We ran rev-vdW-DF2//r2SCAN+rVV10 on the etch step (*Ge)GeH2Cl + HCl(g) → *GeH + GeH2Cl2(g) (HCl breaking the last Ge-Ge back bond) on slab of Ge(111) whose top-layer atoms are each capped with one H (1.25 nm² supercell) (remark: r2SCAN+rVV10 missed its lab check on barriers) and found that its activation energy E_a with respect to the adsorbed reactant state is 1.60 eV, its energy of the transition state with respect to the infinitely separated reactants is 1.35 eV and its reverse barrier height measured from the adsorbed product state is 1.56 eV.

When the aqueous cleavage of the Si-O bond of Si(NH2)(OH)2-OSiH3 (a cluster model of silicon oxynitride) by HF with HCl (3 further explicit waters, etchant at 1 mol/L, its parts already together, associative path) is calculated with ωB97M-V/SMD//B3LYP-D4 (remark: this method missed its lab check), the Gibbs free energy change from the separated reactants to the product complex at 25 °C is -37.6 kJ mol⁻¹.

When amorphous Ru37Ta37N26 with one Ru atom replaced by Pt (average over sites) is calculated with PBEsol on r2SCAN geometries (remark: not checked against measurements; a learned potential made the glass; only 2 sites gave a value; sites were chosen for an easy hop of the host's atom), the migration barrier into a neighboring Ru vacancy is 1.09 eV.

We ran r2SCAN + T-matrix and Boltzmann transport on P_Ga in GaInO4Zn (space group R3m) (modeled as ordered, q = +2 defects at 1E20/cm³, no phonon scattering by electrons or holes) (remark: this method missed its lab check on dopants that give free carriers; the real, disordered material conducts heat much less well) and found that its mean rate of pure mass-difference scattering of phonons by defects at 1.5 THz is 0.16 ns⁻¹.

When the second transition state in the aqueous cleavage of the Si-O bond of SiH2(SiH3)-OH (a cluster model of silicon) by acid hydrolysis with H3O⁺ (3 further explicit waters, etchant at 1 mol/L, associative path; at this point: Si-O breaks and H transfer) is calculated with ωB97M-V/SMD//B3LYP-D4, the Si-O Wiberg bond order (bond to the leaving group) is 0.12, the intrinsic atomic orbital (IAO) charge on the Si center is 0.82 e and the IAO charge on the leaving O is -0.75 e.

When wurtzite ZnO doped with 8.33% Cd on the cation sites ((0001) layer under equibiaxial strain of 0%, one Zn44Cd4O48 special quasi-random cell, domain-wall-free polarity inversion through the h-BN-like layered structure) is calculated with r²SCAN (remark: not checked against measurements), the ferroelectric switching barrier is 243.0 meV per formula unit, the end-point energy difference of the switching path (final minus initial) at fixed dopant arrangement is 0.0 meV per formula unit and the c-axis spontaneous polarization, half the polarization change on switching is 82.8 μC/cm2.

We ran r2SCAN+rVV10 on the band of the skeletal bend at C bonded to three C and Ru (mixed with the antisymmetric Ru-C stretch of CH bonded to two C and Ru; one mode per cell) at the reacting site before the step O-H* + O-Ru(EtCp)* → (O)2Ru* + EtCpH (earlier: Ru(EtCp)(dmpd) binds at O-H and loses dmpd as Hdmpd; dmpd = 2,4-dimethylpentadienyl) on a-SiO2 with 4.1 surface OH sites per nm² (1.5 nm² supercell) (remark: such values missed their lab check in r2SCAN+rVV10; one small patch, and a learned potential made the glass) and found that its ν̃_harm is 602 cm^-1 and its ω_harm (D in place of H) is 537 cm^-1.

When AlH2* dissociation to AlH* + H* on the RuAl(110) surface exposing both Al and Ru is calculated with rev-vdW-DF2 (remark: this method puts whole depositions too far uphill), the ΔE of reaction with adsorbates at infinite separation is -0.13 eV.

When the reaction SiH2Cl2* → SiHCl2* + H* on Ni-terminated δ-Ni2Si(100) (axes b < a < c) precovered with 2.9 CH2CHCH2 per nm² (1.05 nm² cell) is calculated with r2SCAN+rVV10//rev-vdW-DF2 (remark: not checked against measurements; the layer rearranges into a higher form than its reference, and a lower one may exist), the ΔE of reaction with adsorbates at infinite separation is 0.01 eV.

When interstitial Mo in Mg3CdTe4 (space group P-43m) (an ordered alloy) is calculated with HSE (remark: a lower state may be missing; this method missed its lab check on levels), the zero-phonon transition energy for electron capture by the q = +2 defect is 1.87 eV, the Franck–Condon relaxation energy on electron trapping by the +2 charge state is 0.77 eV, the emission peak energy for radiative electron capture in charge state +2 is 1.10 eV and the luminescence band width at 300 K for capture of an electron by the defect with charge +2 is 0.47 eV.

When a Ga atom (bonded to 5 O; 2.62 Å from the defect) at interstitial H (charge +1; as a hydroxyl; nearest metals Ga at 2.5 Å, Ga at 2.5 Å, Ga at 2.6 Å, Ga at 2.8 Å and Ga at 2.8 Å) in non-crystalline Ga2O3 is calculated with r²SCAN (remark: not checked against measurements; a learned potential made the glass; without the cell's charged background, about 0.2 eV higher per unit of positive charge; with the core hole its sign may differ), the initial-state Ga 1s core-level shift (CLS) from the mean Ga binding energy in the defect-free film is 0.24 eV and the ΔE_B(Ga 1s, initial state) with respect to the same site in the defect-free cell is 0.22 eV.

We ran r2SCAN with semicore states on a Zn atom (bonded to 4 O at 1.93 to 2.31 Å) in amorphous Ga-Zn-O with Ga:Zn = 2:1 (quenched, defect-free, sample ID 3) (remark: such values missed their lab check; a learned potential made the glass) and found that its electric quadrupole interaction constant C_Q(⁶⁷Zn) is 35.1 MHz.

When an ordered monolayer of the phosphonic acid C8H19O3P (R-PO(OH)2 → RPO3H* + ½ H2, R = octyl) on bare NiAl(110) is calculated with r2SCAN+rVV10 on rev-vdW-DF2 geometries (remark: not checked against measurements; a small difference, which magnifies errors), the reaction energy ΔE_r per molecule inserted into the monolayer (from 3.46 to 4.33 molecules/nm², negative if downhill) is -3.4 eV.

We ran TASK on an O vacancy with added OH near the interface of SiO2 on Si0.75Ge0.25(001) strained to Si (0.3 Å into the Si0.75Ge0.25 from interface 1) (remark: one site in one model; shallow levels aren't counted; a lower structure may be missing) and found that its charge state with minimum formation energy at the Si0.75Ge0.25 VBM is 1 e and its most stable defect charge when the Fermi energy is at the bottom of the Si0.75Ge0.25 conduction band is -1 e.

When a Si atom (in SiH; bonded to H, and to 3 Rh of the surface) of the adsorbed product of the step SiH2Cl* → SiH2* + Cl* (earlier: SiH2Cl2 dissociates at its bond to Cl) on Rh(111) (clean surface) (θ = 1.01 nm⁻²) is calculated with r2SCAN ΔSCF on r2SCAN+rVV10 geometries (remark: its lab check passed, but had no case like this; the product may have lower forms), the Si 2p3/2 binding energy (referenced to the Fermi level, calibrated to one measured line) is 99.03 eV.

We ran rev-vdW-DF2//r2SCAN+rVV10 on the reaction HBr(g) → HBr(surface, split or whole) on reorganized form of the bare monoclinic ZrO2 (001) facet after HBr adsorption to a coverage of 0.9 nm⁻² (surface unit cell of 1.07 nm²) (remark: not checked against measurements) and found that its mean ΔE_rxn from zero up to this coverage is -2.57 eV.

We ran DD-r2SCAN on Ta_Ga in zinc-blende GaP (charge-state-specific ground-state geometry) (remark: the spin is unsure; not checked against measurements) and found that its relaxation volume (charge state -1, electron reservoir at the VBM) is 6.1 Å³, its relaxation volume in charge state -1 with the Fermi level at the conduction band minimum is 8.9 Å³, its lowest (most negative or least positive) strain derivative of the formation energy among defect orientations, (001) biaxial tension, charge state -1, Fermi level at the valence band maximum is -56 meV/%, its largest (most positive) strain derivative of the formation energy among defect orientations, (001) biaxial tension, charge state -1, Fermi level at the valence band maximum is -7 meV/%, its lowest slope of formation energy vs. tensile strain among defect orientations, uniaxial stress along [110], charge -1, Fermi level at the valence band maximum is -27 meV/% and its formation energy change per unit tensile strain under [110] uniaxial stress, highest value over orientations, q = -1, E_F at the valence band maximum is -3 meV/%.

We ran HSE06-D3(BJ)//r2SCAN+rVV10 on the reaction Zr* + 4 F* + 4 iPrOH(g) → Zr vacancy + Zr(OiPr)4(g) + 4 HF(g) at a top Zr atom (originally bonded to 6 F; already out on the surface, 6.4 Å from its lattice site) on fluorinated monoclinic ZrO2(-111) surface at a F coverage of 18.0 nm⁻² (with surface reconstruction, 1.33 nm² surface cell) (remark: r2SCAN+rVV10 missed its lab check on which materials etch; the surface has many rebuilt forms, and lower ones may exist; the surface is metastable, as it has a lower form) and found that its overall reaction energy, normalised to the number of atoms removed is 4.03 eV.

We ran HSE on B on Si's site with added H near the interface of SiO2 on Si(001) (0.6 Å into the Si from interface 1) (remark: one site in one model; a metastable level; this method missed its lab check) and found that its ε(-1/-2) − E_VBM, Si is 1.04 eV.

When (Zn, Si) co-doped layered hexagonal GaN with 16.7% Zn and 16.7% Si on the cation sites, layers held flat (in-plane cell vectors of the wurtzite phase's (0001) plane scaled by 0% biaxial strain, one special quasi-random Ga32Zn8Si8N48 cell) is calculated with r²SCAN (remark: not checked against measurements), the a-axis lattice parameter is 3.155 Å and the c-axis lattice parameter is 5.127 Å.

When an In atom (bonded to 5 O; 3.80 Å from the defect) at interstitial H (charge -1; as H on metal; nearest metals In at 1.8 Å, In at 1.8 Å, Ga at 3.0 Å, Ga at 3.1 Å and In at 3.3 Å) in amorphous In-Ga-O with In:Ga = 2:1 is calculated with HSE06 on r2SCAN geometries (remark: such values missed their lab check, which had only other elements; a learned potential made the glass; usually not the lowest form at this charge; the sign means little, as η is near 1), the ¹¹⁵In quadrupolar coupling constant C_Q is -300 MHz.

We ran HISS on near-interface oxygen vacancy in a-La2O3/a-HfO2 (a-HfO2 side, 4.3 Å from interface 1, site with 3 Hf nearest neighbors) (remark: one site in one model; the same calculation in HSE06 missed its lab check) and found that its +1/0 CTL referenced to the VBM of amorphous La2O3 is 3.64 eV.

When SiHI3 on (131)-oriented C54 TiSi2 with a mixed Si/Ti terminating layer (crystal axes chosen so that a < b < c) is calculated with optB88-vdW//rev-vdW-DF2 (remark: the same calculation in rev-vdW-DF2 missed its lab check; some starts fell apart, so it may be short-lived), the chemisorption or physisorption energy (negative if bound) is -2.98 eV.

We ran ωB97M-V/SMD//B3LYP-D4 on Ge–Ge bond scission by HF2⁻ in water for the germanium model cluster GeH2(GeH3)–GeH3 (without additional explicit water molecules, etchant 1 mol L⁻¹, direct path (no adduct)) (remark: this method missed its lab check; with so few waters the barrier may be far off; ωB97M-V's barriers for Ge and SiGe are far above those from measured etch rates) and found that its electronic part (gas phase) of the Gibbs activation barrier at 25 °C is -11.1 kJ mol⁻¹, its continuum solvation correction ΔΔG_solv to the free-energy barrier at 25 °C is 106.0 kJ mol⁻¹, its ΔZPVE term in ΔG‡ (25 °C) is 2.0 kJ mol⁻¹, its thermal enthalpy term in the activation free energy at 25 °C is 3.9 kJ mol⁻¹ and its activation entropy term −TΔS‡ at 25 °C is 30.9 kJ mol⁻¹.

We ran DFT-LDA on rock-salt-structured CaO with Ca-site Zn substitution (4 in 16 f.u.) (one SQS model, zero stress, Cm phase, pseudocubic setting a ≤ b ≤ c, monodomain state at 0 K, mechanically clamped) (remark: the same calculation in r2SCAN+rVV10 missed its lab check; functionals give different space groups; the cell is polar, so this may be a frozen ferroelectric's response) and found that its smallest principal component of the static permittivity tensor is 23.0, its intermediate principal static relative permittivity is 30.5 and its max. principal static k-value is 40.3.

When Ti_Mg in rock-salt MgO (charge +1, spin 1/2, about D4h symmetry, nucleus: O with 1 Ti at 2.09 Å and 5 Mg at 2.12 to 2.14 Å, 2.09 Å from the atom with the most spin, mean of 4 alike) is calculated with r2SCAN on HSE06 geometries, the ¹⁷O nuclear quadrupole coupling e²Qq/h is 0.83 MHz and the site spin magnetisation (Voronoi-cell integration) is 0.030 electrons.

When the (H_i–Ag_Si) defect complex in diamond cubic Si (space group Fd-3m) (charge 0, spin 1, about C3v symmetry, nucleus: Ag with 1 H at 1.96 Å and 3 Si at 2.43 to 2.44 Å, part of the defect, 2.43 Å from the atom with the most spin) is calculated with r2SCAN on HSE06 geometries (remark: not fully relaxed), the site spin magnetisation (Voronoi-cell integration) is 0.246 electrons.

When a single F adatom on bare rutile TiO2(110) is calculated with GGA-PBEsol (remark: the same calculation in r2SCAN+rVV10 missed its lab check on barriers; depends on the slab's thickness), the minimum activation energy for surface diffusion by hopping is 1.275 eV and the hopping diffusion barrier E_hop along the next-easiest direction after the easiest is 2.858 eV.

When an α-PbO2-type TiO2 supercell of 16 formula units with 2 Ti replaced by Y and another 1 by W (lowest-energy configuration found, zero stress) is calculated with GGA-PBEsol (remark: the same calculation in r2SCAN+rVV10 missed its lab check; the rutile cell can't hold a distortion that may lower it; the α-PbO2-type cell is partly reconstructed; these methods wrongly put other TiO2 phases below rutile; the α-PbO2-type cell's phonons weren't tested), the total energy with respect to the rutile phase is -67.4 meV per formula unit.

When the product complex of the gas-phase ligand exchange InF3 + BBr3 → InBrF2 + BBr2F (singlet) is calculated with r2SCAN-D4//ωB97X-D3(BJ) (remark: not checked against measurements), the ΔH_298 with respect to the isolated reactants is -224.6 kJ mol⁻¹.

We ran a mean-field microkinetic model on r2SCAN+rVV10//rev-vdW-DF2 (worse than guessing on published processes) on thermal ALD of Mo on Mo(111) from Mo(C6H6)2, then O3, then H2 (doses: 10 Pa for 2 s then 100 Pa for 10 s then 100 Pa for 10 s, with 5 s purges) (remark: this model missed its lab check; the model has no sink for the precursor's carbon, so any that stays limits growth; no sign that the precursor is stable; saturation is unsure, as dense layers rebuild the surface) and found that its atomic layer deposition window, upper temperature (scanned 50–400 °C) is 400 °C.

We ran rev-vdW-DF2//r2SCAN+rVV10 on the reaction 1/2 I2(g) → I(surface) on I-covered InP(110) at a coverage of 12.2 I atoms/nm², starting from the clean surface (surface unit cell of 1.47 nm²) (remark: r2SCAN+rVV10 missed its lab check on metals; a lower structure may exist; a rebuilt layer, which a real surface needn't reach) and found that its mean ΔE_rxn from zero up to this coverage is -0.92 eV and its coverage-averaged reaction energy, 10.9 nm⁻² → this coverage is -0.60 eV.